Crystal & Symmetry & System & Functional & RPBE reaction energy for formation from the competing phases [meV atom⁻¹] \\
\hline
Ba3Ir4In4 & I-43m & compare: mixture & RPBE against the same mixture relaxed again & 41 \\
Zr3Cd3O & Fd-3m & compare: mixture & RPBE against the same mixture relaxed again & 63 \\
BaAu5 & P6/mmm & compare: mixture & RPBE against the same mixture relaxed again & -36 \\
HfTiC$_{2}$ & R-3m, No. 166 & compare: mixture & RPBE against the same mixture relaxed again & 45 \\
chalcopyrite CuGaTe$_{2}$ & - & compare: mixture & RPBE against the same mixture relaxed again & -35 \\
CuSn$_{2}$Sb$_{3}$ & Cc, No. 9 & compare: mixture & RPBE against the same mixture relaxed again & 13 \\
MoRhP & Pnma & compare: mixture & RPBE against the same mixture relaxed again & 9 \\
WMnPt$_{6}$ & P4/mmm, No. 123 & compare: mixture & RPBE against the same mixture relaxed again & 46 \\